Calculated properties

Sc1 Y2 Zn1 in P4/mmm, no. 123 by DFT (PBEsol) (remark: without LO-TO splitting) -> highest-frequency Γ mode without LO–TO splitting 177 1/cm
CaBr3 in P-1 by hybrid DFT (HSE06) -> computed minimum direct band gap 3.124 eV
Ca4In in I4/m by hybrid DFT (HSE06) -> formation energy from the elements -0.20 eV atom⁻¹
Br4 Ca1 In1 Tl1 in Cm, no. 8 by hybrid DFT (HSE06) (remark: doubtful: two programs disagree under PBEsol) -> lattice constant a 14.54 Å
MgBeZn4Se2Te4 in Cm by DFT (r2SCAN) -> density 5.101 g cm⁻³, average distance from each atom to its closest neighbor 2.465 Å, lattice constant a 7.237 Å, cell parameter along the b axis 12.63 Å, lattice parameter c 7.236 Å, angle β between the conventional lattice vectors a and c 108.6 deg
HPbSI in C2/m by rVV10 -> computed electronic band gap 1.81 eV
C1 Sc2 Se1 in P6_3/mmc, no. 194, cell parameters taken from Y2CSe by DFT (PBEsol) -> computed electronic band gap 0.00 eV
As1 B4 N2 P1 in Pmm2, no. 25 by DFT (r2SCAN) (remark: without LO-TO splitting) -> highest-frequency Γ mode without LO–TO splitting 954 1/cm
F1 Pd1 Se2 in C222_1, no. 20 by DFT (r2SCAN) -> volume 19.1 Å3/atom
Cd3 Mg1 S3 Se1 in R3m, no. 160 by MACE-MPA-0 (machine-learned potential) -> polycrystalline shear wave velocity 1.867 km/s, ΘD (elastic) 210.1 K
Ag2 Bi2 K3 Rb1 in Pm, no. 6 by TASK -> directional harmonic mean hole mass ⟨1/mh*⟩⁻¹ 2.188 m0
H1 Se1 Tl1 in I4mm, no. 107 by TM (remark: doubtful) -> electron effective mass m* 0.46 m0
As1 Ca2 F1 in Pmmn, no. 59 by DFT (PBEsol) -> polycrystalline shear wave velocity 3.069 km/s, ΘD (elastic) 363.6 K
Mn2VO4 in C2/m, on the lattice of Zn2VO4 by hybrid DFT (HSE06) (remark: doubtful) -> computed electronic band gap 1.87 eV
Ag1 Ni1 Pd1 Sn2 in P3m1, no. 156 by hybrid DFT (HSE06) -> wavenumber of the lowest-lying optical phonon at the Brillouin zone centre (negative if imaginary) 88.66 1/cm
BaSrAu in P2/m by r2SCAN+SOC (remark: doubtful) -> excess enthalpy over a mechanical mixture of P-3m1 Ba2Au and P-3m1 Sr2Au 3.402 meV atom⁻¹